gas-phase proton-transfer reaction Sn(CH$_{3}$)$_{4}$ + PH$_{3}$ → Sn(CH$_{3}$)$_{3}$(PH$_{2}$) + CH$_{4}$
functional: ωB97X-D3(BJ)
reaction entropy at 298 K and 1 bar: 8.5 J/(mol K)
zero-point contribution to the reaction enthalpy: 6.1 kJ/mol

gas-phase abstraction Mo((CH3)3CN)2(N(CH3)2)2 + OH → Mo((CH3)3CN)2(CH3NCH2)(N(CH3)2) + H2O
functional: ωB97X-D3(BJ)
reaction entropy at 298 K and 1 bar: 14.7 J/(mol K)
zero-point contribution to the reaction enthalpy: -3.6 kJ/mol

gas-phase silylation Ta((CH$_{3}$)$_{3}$CN)(N(CH$_{3}$)$_{2}$)3 + Si$_{2}$H$_{6}$ → Ta((CH$_{3}$)$_{3}$CN)(N(CH$_{3}$)$_{2}$)2(SiH$_{3}$) + SiH$_{3}$N(CH$_{3}$)$_{2}$
functional: ωB97X-D3(BJ)
reaction entropy at 298 K and 1 bar: 36.8 J/(mol K)

the gas-phase silylation Rh(CH2CHCH2)3 + Si2Cl6 → Rh(CH2CHCH2)2(SiCl3) + SiCl3CH2CHCH2
functional: ωB97X-D3(BJ)
reaction entropy at 298 K and 1 bar: 23.2 J/(mol K)
zero-point contribution to the reaction enthalpy: -0.9 kJ/mol

gas-phase abstraction Rh(EtCp)(cod) + CH3 → Rh(cyclo[C(CHCH3)CHCHCHCH])(cod) + CH4, cod: 1,5-cyclooctadiene
functional: ωB97X-D3(BJ)
reaction entropy at 298 K and 1 bar: 3.8 J/(mol K)
zero-point contribution to the reaction enthalpy: 1.5 kJ/mol

gas-phase proton-transfer reaction TiCl$_{3}$F + HCl → TiCl$_{4}$ + HF
functional: ωB97X-D3(BJ)
reaction entropy at 298 K and 1 bar: -14.2 J/(mol K)
zero-point contribution to the reaction enthalpy: 4.1 kJ/mol

the gas-phase ligand exchange RuH3F2 + SiH4 → RuH4F + SiH3F
functional: ωB97X-D3(BJ)
reaction entropy at 298 K and 1 bar: 13.8 J/(mol K)
zero-point contribution to the reaction enthalpy: -1.6 kJ/mol

metathesis reaction TiF$_{4}$ + SnCl$_{4}$ → TiClF$_{3}$ + SnCl$_{3}$F in the gas phase
functional: ωB97X-D3(BJ)
reaction entropy at 298 K and 1 bar: 24.7 J/(mol K)
zero-point contribution to the reaction enthalpy: -0.2 kJ/mol